According to scalar-relativistic Hartree-Fock, an isolated neutral In–Te atom pair (lowest electronic state found, relative to the separate atoms) (remark: not checked against measurements) has an interaction energy (0.35 Å apart) of 9397.2 eV, an interaction energy (0.4 Å apart) of 6556.3 eV, an interaction energy (0.45 Å apart) of 4772.2 eV, an interaction energy (0.5 Å apart) of 3554.1 eV, an interaction energy (0.6 Å apart) of 2023.4 eV and an interaction energy (0.7 Å apart) of 1183.5 eV.
According to RPBE//rev-vdW-DF2, CHCCH* dissociation into CHC* and CH* on Mo(110) has an activation barrier from the adsorbed reactant of 0.50 eV.
According to B2GP-PLYP-D3(BJ)//ωB97X-D3(BJ), dissociative electron ionisation of an isolated CoF(CO)2 molecule into Co(CO)2⁺, atomic fluorine and 2 outgoing electrons (remark: not checked against measurements; spin-contaminated) has a thermochemical threshold energy at 0 K of 11.30 eV.
At the DD-r2SCAN level, Ni_La in hexagonal La2O3 (in its lowest form at each charge) (remark: the supercell may bias an open shell's anisotropy; not checked against measurements) shows a slope of the formation energy with tensile biaxial strain in the (001) plane (charge 0) of 198 meV/%, a slope of the formation energy with tensile strain under uniaxial stress along [100] (charge 0, minimum over orientations) of 37 meV/% and a slope of the formation energy with tensile strain under uniaxial stress along [100] (charge 0, maximum over orientations) of 39 meV/%.
According to r2SCAN+rVV10 on rescaled rev-vdW-DF2 geometries, near-surface F out-diffusion in Al(111) (2.0 F atoms/nm², from its most stable site up to 2.15 Å deep to that on the surface) (remark: not checked against measurements) has an overall barrier (without zero-point energy) of 0.38 eV.
According to scalar-relativistic PBE0, an isolated neutral Sc–Se atom pair (lowest electronic state found, head-on collision, by centre-of-mass energy) (remark: not checked against measurements) has a distance of closest approach (at 1000 eV) of 0.537 Å and a distance of closest approach (at 3000 eV) of 0.3724 Å.
According to PBE0-D3(BJ)/SMD//B3LYP-D4 with no outer waters and a literature proton hydration energy, the aqueous equilibrium C2H3O3⁻ ⇌ C2H2O3²⁻ + H⁺ (ligand, in any protonation state: glycolate) (remark: the same calculation in ωB97M-V/SMD missed its lab check; the method's mean absolute error on like measurements is 3.8 log units) has a pKa at 25 °C of 28.3.
At the ωB97M-V//r2SCAN+rVV10 level, the reaction O-H* + WF6 → O-WF5* + HF at a full inhibitor layer of acetic acid (bound by AcOH + OH* → C2H3O2* + H2O; 5.4 per nm²) on a-Al2O3 (7.2 OH/nm²) (1.11 nm² cell) (remark: not checked against measurements; one patch of a glass that a learned potential made; the reference layer relaxed to a lower form; the slab has a lower form) shows a reaction energy (from the separated reactants to the separated products) of 1.18 eV.
At the r2SCAN on r2SCAN+rVV10 geometries level, a surface W atom (bonded to 10 W, and to N and C of the adsorbate; 0.1 Å above the adsorbate-free surface's top heavy atom; one of 2 alike) beside intact adsorbed 1,3-dimethylimidazol-2-ylidene on clean W(110) surface (coverage 0.88 per nm²) shows a Bader charge of W (ground state) of 0.38 e and a Bader charge of W (with the core hole, counting its charge) of -0.19 e.
At the rev-vdW-DF2 level, Co_W+V_Se defect complex in free-standing 2H-WSe2 single layer (remark: such values missed their lab check) shows a transition level above valence band (-1/-2) of 1.88 eV, a transition level below conduction band (-1/-2) of -0.28 eV and a transition level relative to the vacuum level (-1/-2) of -3.43 eV.
According to DFT (r2SCAN), an O atom (bonded to 2 In, 1 Ga and 1 Zn; to 1 In, 1 Ga and 1 Zn without the defect; 3.11 Å from the defect) at an O vacancy holding one H (charge +1; as H on metal; the missing O was bonded to 2 In and 1 Ga; nearest metals In at 2.0 Å, In at 2.2 Å, Ga at 2.9 Å, Ga at 3.1 Å and Zn at 3.2 Å) in low-density a-InGaZnO4 model with ρ = 5.53 g·cm⁻³ (remark: such values missed their lab check; a learned potential made the glass) has a quadrupole coupling C_Q of ¹⁷O of 4.86 MHz and a field-gradient asymmetry η of 0.24.
At the ωB97X-D3(BJ) level, gaseous Rh(allyl)⁻ (doublet, anion of: (allyl)rhodium) (remark: more diffuse functions might bind the anion more) shows a Hirshfeld charge on the Rh atom of -0.50 e, a Hirshfeld charge on the allyl ligand of -0.49 e, a Hirshfeld spin population on the Rh atom of 0.91 and a Hirshfeld spin population on the allyl ligand of 0.08.
According to r2SCAN+rVV10, SF6 adsorbed on the bare (111) facet of Pt (coverage 0.94 per nm², intact) (remark: this method missed its lab check) has an adsorption energy (negative if bound) of -0.32 eV.
According to optB88-vdW//r2SCAN+rVV10, the reaction O-H* + HfCl4 → O-HfCl3* + HCl at a full inhibitor layer of trimethoxy(propyl)silane (bound by Si(nPr)(OMe)3 + H* → SiC5H13O2* + CH4O; 2.8 per nm²), less one molecule per cell, on amorphous SiO2 with 4.1 OH per nm² (1.45 nm² cell) (remark: not checked against measurements; one patch of a glass that a learned potential made; the slab has a lower form) has a reaction energy (from the separated reactants to the adsorbed products) of -1.29 eV.
At the hybrid DFT (HSE06) level, Fe_In in cubic In2O3 (in its lowest form at each charge) (remark: the supercell may bias an open shell's anisotropy; not checked against measurements) shows a slope of the formation energy with tensile biaxial strain in the (001) plane (charge 0, minimum over orientations) of 72 meV/%, a slope of the formation energy with tensile biaxial strain in the (001) plane (charge 0, maximum over orientations) of 76 meV/%, a slope of the formation energy with tensile strain under uniaxial stress along [110] (charge 0, minimum over orientations) of 17 meV/% and a slope of the formation energy with tensile strain under uniaxial stress along [110] (charge 0, maximum over orientations) of 31 meV/%.
According to scalar-relativistic ωB97M-V, an isolated pair of neutral Sr and Pt atoms (lowest electronic state found, relative to the separate atoms) (remark: not checked against measurements) has an interaction energy (0.35 Å apart) of 10040.1 eV, an interaction energy (0.4 Å apart) of 6916.9 eV, an interaction energy (0.45 Å apart) of 4862.3 eV, an interaction energy (0.5 Å apart) of 3446.1 eV, an interaction energy (0.6 Å apart) of 1842.7 eV and an interaction energy (0.7 Å apart) of 1066.9 eV.
According to r2SCAN on PBEsol geometries, randomly placed Al atoms on Lu sites in Al3Lu (Pm-3m) (5.8 per 100 lattice sites, or 23% of the Lu sites) has a density of states at the Fermi level of 0.35 states/(eV atom).
At the transition-state theory on r2SCAN+rVV10 level, the reaction O-[C5H13O2Si]* + Hf(OtBu)4 → O-Hf(OtBu)3* + [C5H13O2Si]OtBu* (Hf(OtBu)4 = tetrakis(tert-butoxo)hafnium) at a full inhibitor layer of trimethoxy(propyl)silane (bound by Si(nPr)(OMe)3 + H* → SiC5H13O2* + CH4O; 2.5 per nm²), less one molecule per cell, on a-HfO2 (6.7 OH/nm²) (1.19 nm² cell, gas at 10 Pa) (remark: not checked against measurements; an unconfirmed saddle; crowded by its periodic images; one patch of a glass that a learned potential made; the product can fall back, so it assumes a further step that takes 1 s; with estimated vibrations) shows a log10 of the net rate per site in s⁻¹, ignoring competing reactions (150 °C) of -25.2, a log10 of the net rate per site in s⁻¹, ignoring competing reactions (250 °C) of -24.5 and a log10 of the net rate per site in s⁻¹, ignoring competing reactions (350 °C) of -24.0.
At the HSE06 on r2SCAN+rVV10 geometries level, an NbOI2-type monolayer of NbOCl2 (at +4% strain along the metal-oxygen chain axis with the other axis held, uniform polarization reversal at fixed lattice) (remark: not checked against measurements; not at this method's own saddle) shows a switching barrier of 248.93 meV per 8-atom cell.
At the DFT (r2SCAN) level, Ir on Ta's site in amorphous Ta36Si14N50 (mean over sites) (remark: not checked against measurements; a learned potential made the glass; only 1 site gave a value) shows a substitution energy (against bulk Ir and bulk Ta) of 1.57 eV.
At the ωB97M-V/SMD//B3LYP-D4 with 12 explicit outer waters plus a DLPNO-CCSD(T) correction found without them level, the reaction [YCl(H2O)7]²⁺(aq) + Cl⁻(aq) ⇌ [YCl2(H2O)6]⁺(aq) + H2O (remark: the same calculation in ωB97M-V/SMD missed its lab check; the method's mean absolute error on like measurements is 2.3 log units; a species may have a lower form) shows a log10 of the binding constant at 25 °C of -2.5.
At the PBEsol ΔSCF on r2SCAN+rVV10 geometries level, a surface Ru atom (bonded to 9 Ru, and to Si of the adsorbate; level with the adsorbate-free surface's top heavy atom) beside the adsorbed product of the step SiH3(NiPr2) → SiH3* + NiPr2* on clean Ru(0001) surface (coverage 0.99 per nm²) (remark: its lab check passed, but had no case like this; the product may have lower forms) shows a core-level Ru 3d5/2 binding energy (from the Fermi level, calibrated to one measured line) of 279.61 eV and a core-level Ru 3d5/2 binding-energy shift (relative to the substrate's own line) of -0.38 eV.
According to CCSD(T)//PBE0-D3(BJ), the gas-phase reaction InMe2(iPr) → InHMe2 + propene (remark: not checked against measurements) has an activation enthalpy at 298 K (one step) of 149.7 kJ/mol.
At the r2SCAN ΔSCF level, the (Ge_Ga + F_N) complex in wurtzite GaN (P6_3mc, no. 186) (charge +1, atom: F with 3 Ga at 2.01 to 2.05 Å and 2 N at 2.60 Å, part of the defect) (remark: such values missed their lab check, which had only other elements) shows a core-level F 1s binding-energy shift (relative to F on N's site at charge +2) of -1.12 eV, an initial-state part of the F 1s shift (relative to F on N's site at charge +2) of -1.25 eV and a final-state (screening) part of the F 1s shift (relative to F on N's site at charge +2) of 0.13 eV.